Simulation summary

crystal, space group, functional, average volume per atom [Å3/atom]
ordered Sn0.25Ge0.75, "I-42d, No. 122", LAK, 27